| Compound | Functional | Remark | Result |
|---|---|---|---|
| Pd adatom on free-standing O-doped 1H-MoS2 monolayer (one upper-face S replaced by O) | r²SCAN+rVV10 | this method missed its lab check; the top is a crossing of two electronic states | transition-state energy for penetration relative to the free atom 2.75 eV; ETS for penetration vs. bulk Pd 7.19 eV; energy of the penetration transition state referenced to the adatom on the pristine sheet 5.40 eV |
| single Ru atom on suspended monolayer h-BN with a six-atom nanopore (one ring missing), 6 rim atoms each saturated by one H | rev-vdW-DF2 on r²SCAN+rVV10 geometries | the same calculation in r2SCAN+rVV10 missed its lab check; the atom pulls one of the sheet's from its place | transition-state energy for penetration relative to the free atom -1.82 eV; energy of the penetration transition state referenced to the adatom on the pristine sheet -0.66 eV |
| lone ruthenium atom on a free-standing one-layer 1T-PtS2 membrane with two S vacancies, one in each face and as near each other as possible | HSE06+rVV10 on r²SCAN+rVV10 geometries | the same calculation in r2SCAN+rVV10 missed its lab check; the empty opening is metastable | transition-state energy for penetration relative to the free atom -3.47 eV; energy of the penetration transition state referenced to the adatom on the pristine sheet -0.81 eV |
| single In atom on freestanding pristine monolayer 1T-SnS2 | HSE06+rVV10 on r²SCAN+rVV10 geometries | the same calculation in r2SCAN+rVV10 missed its lab check; may not be converged | transition-state energy for penetration relative to the free atom 1.42 eV |
| single Al atom on freestanding pristine monolayer 1T-HfSe2 | RPBE on r²SCAN+rVV10 geometries | the same calculation in r2SCAN+rVV10 missed its lab check; may not be converged | transition-state energy for penetration relative to the free atom 0.53 eV |
| lone titanium adatom on suspended monolayer 1H-MoS2 with one Mo vacancy and its entire first S coordination shell of six atoms also vacant | RPBE on r²SCAN+rVV10 geometries | the same calculation in r2SCAN+rVV10 missed its lab check; the top is a crossing of two electronic states; the empty opening is metastable | transition-state energy for penetration relative to the free atom -6.60 eV; energy of the penetration transition state referenced to the adatom on the pristine sheet -4.51 eV |
| single Na adatom on suspended graphene with one C vacancy, biaxially stretched by 2% | r²SCAN+rVV10 | this method missed its lab check; the saddle is unconfirmed | transition-state energy for penetration relative to the free atom 2.68 eV; ETS for penetration vs. bulk Na 3.81 eV |
| lone molybdenum atom on a free-standing one-layer 1T-SnS2 membrane with two S vacancies, one in each face and as near each other as possible | rev-vdW-DF2 on r²SCAN+rVV10 geometries | the same calculation in r2SCAN+rVV10 missed its lab check | transition-state energy for penetration relative to the free atom -4.33 eV; energy of the penetration transition state referenced to the adatom on the pristine sheet 0.41 eV |
| one Au atom on free-standing monolayer 1H-MoTe2 with O in place of one Te of the upper face | rev-vdW-DF2 on r²SCAN+rVV10 geometries | the same calculation in r2SCAN+rVV10 missed its lab check | transition-state energy for penetration relative to the free atom 0.47 eV; energy of the penetration transition state referenced to the adatom on the pristine sheet 1.73 eV |
| one Cl atom on free-standing monolayer h-BN with a divacancy | HSE06-D3(BJ) on r²SCAN+rVV10 geometries | r2SCAN+rVV10 missed the one such barrier measured; bonds of the sheet break open; partly strain, at r2SCAN+rVV10's lattice constant | transition-state energy for permeation relative to the free atom -3.77 eV; energy relative to ½ Cl2 (at the transition state for passing through) -2.45 eV; energy relative to an adatom on the pristine sheet (at the transition state for passing through) -3.27 eV |
| single Ga atom on freestanding pristine monolayer 1T-HfSe2 | HSE06+rVV10 on r²SCAN+rVV10 geometries | the same calculation in r2SCAN+rVV10 missed its lab check; may not be converged | transition-state energy for penetration relative to the free atom 1.38 eV |